At the DFT (PBEsol) level, Mg migration along the Σ5 (210)[001] symmetric tilt grain boundary in fcc Ir (remark: the same calculation in r2SCAN missed its lab check) shows a vacancy-mediated migration barrier of substitutional Mg on Ir sites along [001], as an Mg–vacancy pair of 2.44 eV, a vacancy-mediated migration barrier of substitutional Mg on Ir sites along [12̄0], as an Mg–vacancy pair of 2.65 eV, a Mg interstitial/interstitialcy migration energy, [001] direction of 1.71 eV and a Mg interstitial/interstitialcy migration energy, [12̄0] direction of 2.12 eV.
According to HSE06 on r2SCAN+rVV10 geometries, Mg-doped polar orthorhombic Hf₀.₇₅Zr₀.₂₅O₂ (Pca2₁) with Mg on 3.12% of cation sites and charge-compensating vacancies on 1.56% of O sites (stress-free, one SQS (Hf₂₃Zr₈MgO₆₃), homogeneous switching, polar layers become spacers and spacers become polar) (remark: another path to the same state is lower) has a calculated E_g (at the transition state) of 5.4 eV.
At the r2SCAN+rVV10 level, a single Y adatom on monolayer 1T-SnS2 (remark: this method missed its lab check on metal adatoms; may depend on the cell and k-mesh) shows an E_b of the adatom relative to the free atom (negative = bound) of -6.008 eV.
According to DD-PBE0, interstitial H in amorphous In-W-Zn oxide (In:W:Zn = 3:1:2) (mean over sites, Fermi level at the conduction band minimum, against ½H2) (remark: a learned potential made the glass; not checked against measurements; single trapped electrons weren't searched, and may be lower in hybrids) has an E_f (q = +1) of -0.03 eV, an E_f (q = -1) of -0.66 eV and a defect formation energy ΔE_f(q = -1) with q = -1 limited to hydride geometries of -0.04 eV.